crystal & symmetry & functional & formation energy per atom [eV atom⁻¹] & measured \\
\hline
UCs2O4 & I4/mmm & r2SCAN & -2.84 & formation enthalpy = -461 kcal/mol (298 K) \\
CdLu2S4 & Fd-3m & r2SCAN & -1.92 & - \\